DFT results

At the PBEsol level, CsNa2InCl6 (R3) (remark: doubtful) shows a hole effective mass (harmonic mean over directions) of 3.231 m_e.
According to PBEsol, Sc2O2Se (P-3m1) has a hole effective mass (harmonic mean over directions) of 0.450 m_e, a Hill shear modulus of 75.11 GPa, a VRH-averaged elastic modulus E of 190.7 GPa, a C11 of 225.0 GPa and a C12 of 96.42 GPa.
At the r2SCAN level, RbSr2TaO5 (Immm) (remark: doubtful) shows a hole effective mass (harmonic mean over directions) of 2.778 m_e.
According to r2SCAN, CsSbTe2 (R3m) (remark: doubtful) has a hole effective mass (harmonic mean over directions) of 1.420 m_e.
According to WC, GaBP2 (P3m1) has a hole effective mass (harmonic mean over directions) of 0.323 m_e.
At the PBEsol+D3(BJ) level, ordered Cd0.25Zn0.75O (Amm2) shows a hole effective mass (harmonic mean over directions) of 0.284 m_e.
According to LDA, Sr2SH2 (I4/mmm) (remark: doubtful) has a hole effective mass (harmonic mean over directions) of 1.242 m_e.
According to TASK, LiCa2AlO4 (I-42m) has a hole effective mass (harmonic mean over directions) of 6.236 m_e.